DFT results

AlCu2Ta (space group P4mm)
functional: DFT-PBE
Debye temperature from elastic constants: 354.5 K